Simulation summary

formula, case, functional, remark, ⁶⁷Zn NMR quadrupolar coupling parameter C_Q [MHz]
low-density non-crystalline InGaZnO4 (mass density 5.53 g/cm³), "Zn atom (bonded to 4 O; 3.15 Å from the defect) at an O vacancy holding two H (charge +2; as one H on metal and a hydroxyl; the missing O was bonded to 2 In and 2 Zn; nearest metals In at 1.9 Å, In at 2.1 Å, Zn at 2.4 Å, Zn at 3.1 Å and Ga at 3.6 Å)", HSE06 on r2SCAN geometries, "such values missed their lab check; a learned potential made the glass; the sign means little, as η is near 1", 21.9